C2V3Mo [P-3m1] by PBEsol → average DOS within approximately ±0.4 eV of the Fermi level 0.547 states/eV per atom, Hill shear modulus 140.3 GPa, Young's modulus (Voigt–Reuss–Hill average) 354.0 GPa, elastic stiffness constant C11 491.3 GPa, elastic stiffness constant C12 119.3 GPa, elastic stiffness constant C13 132.3 GPa
Au8Sn [I4/mmm] by HSE06 → formation energy -0.01 eV per atom
Ag2TlGaSSe3 [P1] by r²SCANh → theoretical direct gap Eg,dir 0.822 eV
ordered Cs0.5Rb1.5KAs [P3m1], -1% strain applied along the [0001] axis by r2SCAN (remark: without LO-TO splitting) → highest phonon wavenumber at q = 0 (without LO–TO splitting) 126 cm⁻¹
Sn3SSe5 [R3], under +3.6% shear between [1-100] and [11-20] by r²SCAN+D3(BJ) → ⟨dNN⟩ 2.641 Å, minimum distance from Se to its nearest neighbors 2.670 Å, maximum distance from Se to its first-shell neighbors 2.743 Å
MgAgZn2 [Cmmm] by r2SCAN → average DOS within approximately ±0.2 eV of the Fermi level 0.272 states/eV per atom, mean Fermi velocity ⟨vF⟩ 11.08 10⁵ m/s, Drude ħω_p (rms average over x, y and z) 8.521 eV, ρ0λ averaged over transport directions 8.743 10⁻¹⁶ Ω m²
NaRhSe2 [R-3m] by r2SCAN → electron band mass 0.31 m_0
MgAu2SiSSe3 [Cm] by r2SCAN → ρ 6.239 g/cm^3, ⟨dNN⟩ 2.311 Å, a 8.198 Å, b 8.027 Å, unit-cell edge length c 7.012 Å, cell angle beta (conventional cell) 124.4 degrees
SnHfSi2O7 [C2] by r²SCAN+D3(BJ)-ATM → volume 12.6 Å3/atom
ordered ZrTiGe0.5Si0.5 [P4mm], -1% biaxial strain parallel to (001) by rVV10 → average DOS within approximately ±0.2 eV of the Fermi level 0.881 states/eV per atom, E_strained − E_unstrained 3.078 meV per atom, ⟨σ∥⟩ (tension positive) -2.629 GPa
2H-VTe2 [P63/mmc] by r²SCAN+rVV10 → net magnetization 0.35 μB/atom
ordered In0.25Ga0.25Al0.5P [Amm2] by PET-MAD-S 1.6 (machine-learned potential) → formation energy -0.57 eV per atom